DFT results

Crystal, Symmetry, System, Theory, Remark, Surface energy [J/m2], measured
ordered Ba₀.₅Sr₀.₅, No. 141, "(110) surface plane, 10.1-Å-thick slab", PBEsol, -, 0.39, -
MnFe3Co, Imm2, "(110) surface, 7.9 Å film", PET-OMat-S (machine-learned potential), -, 2.29, -
Ni2 Si2 Zr1, No. 139, "(100) surface plane, 5.6-Å-thick slab", r2SCAN+rVV10, -, 2.64, -
Nb2 W5, No. 166, "(0001) surface plane, 12.9-Å-thick slab", PBEsol, -, 3.73, -
ordered Zr₀.₅Ti₀.₅Si₂, No. 2, "(010) surface plane, 5.0-Å-thick slab", HSE06, doubtful: it includes the strain energy of another functional's geometry, 1.63, -
Ni1 Pd1 Sb1, No. 216, "(110) surface plane, 8.3-Å-thick slab", MACE-MPA-0 (machine-learned potential), -, 0.92, -
Co2 Fe1, No. 140, "(101) surface plane, 6.8-Å-thick slab", MEAM (force field), -, 1.81, -
Ta5WMo4, P4/mmm, "(110) surface, 9.0 Å film", r2SCAN, -, 2.91, -
LiAlH4, I41/a, "(001) surface, 7.8 Å film", rev-vdW-DF2, doubtful: it includes the strain energy of another functional's geometry, 0.25, -
La3 Zn2, No. 139, "(110) surface plane, 7.9-Å-thick slab", PET-MAD-S 1.6 (machine-learned potential), -, 0.79, -
In4 Mn1 Rh5, No. 123, "(110) surface plane, 8.9-Å-thick slab", r2SCAN, -, 1.44, -
Au4 Ti3, No. 139, "(100) surface plane, 8.4-Å-thick slab", PBEsol, -, 2.08, -
As2 O6 Ra1, No. 162, "(101̄1) surface plane, 13.9-Å-thick slab", HISS, doubtful: it includes the strain energy of another functional's geometry, 0.51, -
Ir5 Sc1 Ti4, No. 123, "(101) surface plane, 8.7-Å-thick slab", PBEsol, -, 2.66, -
nickel, -, "(111) surface plane, 12.0-Å-thick slab", MEAM (force field), -, 1.60, "Ni (fcc, Fm-3m): mean surface energy 2.27 J/m² (best value, extrapolated to 0 K)"
Co3 Fe1 Y2, No. 194, "(101̄0) surface plane, 4.4-Å-thick slab", r2SCAN, doubtful: it includes the strain energy of another functional's geometry, 1.22, -